First-principles data

| Compound | Symmetry | System | Theory | Remark | Result |
|---|---|---|---|---|---|
| LiBaAlSb$_{2}$ | I$\bar{4}$m2, no. 119 | - | DFT-PBEsol | - | Voigt–Reuss–Hill shear modulus 21.68 GPa; Young's modulus (Voigt–Reuss–Hill average) 55.24 GPa; C11 85.86 GPa; C12 13.88 GPa; C13 25.78 GPa; C33 65.14 GPa |
| ZnSiN$_{2}$ | R3m, no. 160 | - | DFT-PBEsol | - | directionally averaged hole effective mass (harmonic mean) 0.580 m_e; Voigt–Reuss–Hill shear modulus 92.95 GPa; Young's modulus (Voigt–Reuss–Hill average) 239.1 GPa; C11 336.6 GPa; C12 123.2 GPa |
| Sn$_{2}$HfO$_{4}$ | P4$_{2}$/mbc, no. 135 | - | DFT-PBEsol | - | formation energy from the elements -2.2 eV/atom |
| Na$_{2}$Ga$_{2}$O$_{2}$SSe | Pm, no. 6 | +1% biaxial strain in the (001) plane | DFT-PBEsol | - | cell volume per atom 19 Å³/atom |
| AgSn$_{2}$ | I4/mcm, no. 140 | - | DFT-HSE06 | without LO-TO splitting | maximum zone-center phonon frequency (no LO-TO splitting) 146 cm⁻¹ |
| Cd3ZnTe4 | R3m | - | DFT-PBEsol | - | directionally averaged hole effective mass (harmonic mean) 0.148 m_e; Voigt–Reuss–Hill shear modulus 15.64 GPa; Young's modulus (Voigt–Reuss–Hill average) 41.82 GPa; C11 66.28 GPa; C12 31.45 GPa |
| La4PSbBi2 | P2/m | - | DFT-PBEsol | - | formation energy from the elements -1.2 eV/atom |
| B$_{3}$N$_{2}$P | I$\bar{4}$m2, no. 119 | at 6 GPa | DFT-PBEsol | - | lowest zone-center optical phonon frequency (negative if imaginary) 349.4 cm⁻¹ |
| Mg4TaNbN6 | Cm | +2.4% biaxial strain in the (100) plane | DFT-r2SCAN | - | longest Mg bond length in the first coordination shell 2.173 angstrom; strain perpendicular to the (100) plane -2.087 % |
| HgMn4S2Te3 | R3m | on the lattice of HgZn4S2Te3 | MS0 | - | N(E) within ~0.2 eV of E$_{F}$ 0.237 states/eV per atom; electron spin polarization in an energy window around E$_{F}$ -71.87 %; maximum local spin moment 4.498 Bohr magnetons |
| HfZrAl | P6$_{3}$/mmc, no. 194 | - | DFT-HSE06 | - | N(E) within ~0.2 eV of E$_{F}$ 0.716 states/eV per atom; Voigt–Reuss–Hill shear modulus 63.41 GPa; Young's modulus (Voigt–Reuss–Hill average) 160.3 GPa; C11 200.0 GPa; C12 100.6 GPa; C13 54.63 GPa |
| Na2Rh | Fm-3m | at 4 GPa | DFT-HSE06 | doubtful: a missing or small moment may come from starting with too little spin, or none | magnetic moment per atom 0.0 μ_B/atom |
| SrCu$_{5}$ | F$\bar{4}$3m, no. 216 | - | PET-OMAD-S (machine-learned potential) | - | lowest zone-center optical phonon frequency (negative if imaginary) 70.53 cm⁻¹ |
| SrHf$_{2}$Pt$_{2}$ | I4/mmm, no. 139 | - | DFT-PBEsol | - | N(E) within ~0.2 eV of E$_{F}$ 0.573 states/eV per atom; Voigt–Reuss–Hill shear modulus 43.48 GPa; Young's modulus (Voigt–Reuss–Hill average) 115.4 GPa; C11 189.8 GPa; C12 75.28 GPa; C13 83.49 GPa |
| Pd$_{5}$AgSi | P4/mmm, no. 123 | - | DFT-PBEsol | - | bulk elastic modulus 178 GPa |
| CoCu5 | P4/mmm | - | vdW-DF-C09 | - | N(E) within ~0.2 eV of E$_{F}$ 0.619 states/eV per atom; electron spin polarization in an energy window around E$_{F}$ -51.34 %; maximum local spin moment 1.595 Bohr magnetons |